{"formula": "Ge(111) surface with each topmost Ge atom bonded to one H atom", "case": "etch step (*Ge)GeH2(OH) + H2O(g) → *GeH + GeH2(OH)2(g) (H2O breaking the last Ge-Ge back bond), in-plane cell area of 1.25 nm²", "xc": "RPBE//r2SCAN+rVV10", "remark": "r2SCAN+rVV10 missed its lab check on barriers", "activation barrier (from the adsorbed state) [eV]": 1.39, "transition-state energy (relative to the separated reactants) [eV]": 1.41, "reverse barrier (from the adsorbed products) [eV]": 1.16}
{"formula": "amorphous SiO2 with an areal OH density of 4.1 groups/nm²", "case": "reaction O-H* + O-SiF3* → (O)2SiF2* + HF (later ligand exchange; following O-H* + SiF4 → O-SiF3* + HF; the grafted Si is bonded to one O of the surface), surface supercell of 1.45 nm²", "xc": "HSE06-D3(BJ)//r2SCAN+rVV10", "remark": "r2SCAN+rVV10 missed its lab check on barriers; a higher saddle may lie on the way; one patch of a glass that a learned potential made", "activation barrier [eV]": 0.97, "reverse barrier (from the adsorbed products) [eV]": 0.57}
{"formula": "otherwise uncovered Si0.5Ge0.5(001)-2×1, commensurate with the silicon lattice at −2.0% strain", "case": "reaction SnH2* → SnH* + H* (decomposition of an adsorbed fragment; the group's H moves to a surface Si atom that is two bonds from its site) bridging the two atoms of one dimer (Si and Si), surface supercell of 2.36 nm²", "xc": "r2SCAN+rVV10", "remark": "this method missed its lab check on barriers; may be too high, as neighbouring dimers tilt alike at a saddle; may include a dimer's change of tilt; one random arrangement of the alloy", "activation barrier [eV]": 0.46, "reverse barrier [eV]": 1.18}
{"formula": "silicon (100) surface in the 2×1 reconstruction with one hydrogen atom at each end of every dimer", "case": "etch step H2O2(g) → H2O (near the surface, with no covalent bond to it) + O (on a further Si and a further Si), with the surface's Si-Si parted (the first reaction of H2O2 near the Si-Si dimer bond of (*Si)2(*SiH)SiH; biaxially strained by -2%), in-plane cell area of 1.14 nm²", "xc": "r2SCAN+rVV10", "remark": "this method missed its lab check on barriers; another bond may react more easily", "activation barrier (from the adsorbed state) [eV]": 0.76, "transition-state energy (relative to the separated reactants) [eV]": 0.50, "reverse barrier [eV]": 5.88, "overall barrier (largest rise from any state to a later one) [eV]": 0.76}
{"formula": "β-Si3N4(0001) with NH2 at 6.0 × 10¹⁴ cm⁻² and NH at 6.0 × 10¹⁴ cm⁻²", "case": "reaction N-H* + SiMe(OMe)3 → N-SiMe(OMe)2* + MeOH (first ligand exchange), simulation cell of area 1.50 nm²", "xc": "HSE06-D3(BJ)//r2SCAN+rVV10 with a CCSD(T) cluster correction", "remark": "r2SCAN+rVV10 missed its lab check on barriers; a higher saddle may lie on the way", "activation barrier (from the adsorbed state) [eV]": 1.28, "transition-state energy (relative to the separated reactants) [eV]": 0.59, "reverse barrier (from the adsorbed products) [eV]": 0.84, "overall barrier (largest rise from any state to a later one, desorption included) [eV]": 1.28}